Simulation summary

PET-OMAD-S (machine-learned potential) gives the (010) surface of La3Rh2In3 in C2/m (4.8 Å film) a surface formation energy of 1.01 J/m^2. SOGGA gives the (110) facet of nickel diselenide (NiSe2) in I41/amd (9.7 Å slab) (remark: doubtful: it includes the strain energy of another functional's geometry) a surface formation energy of 0.49 J/m^2. r²SCAN predicts that a BaPtSi3(100) slab in I4mm (11.0 Å slab) has a surface formation energy of 0.86 J/m^2. MACE-MPA-0 (machine-learned potential) gives an ordered ZnS0.2Se0.6Te0.2(11-20) slab in R3m (4.0 Å slab) a surface formation energy of 0.21 J/m^2.